Simulation summary

Formula & Space group & System & Functional & Specific Sharvin conductance, (001) plane [×10¹⁵ S/m²] & Specific Sharvin conductance, (110) plane [×10¹⁵ S/m²] & Specific Sharvin conductance, (111) plane [×10¹⁵ S/m²] \\
\hline
InCu$_{4}$Ca & F$\bar{4}$3m, No. 216 & crystal structure from r2SCAN & HSE06 & 0.627 & 0.678 & 0.672 \\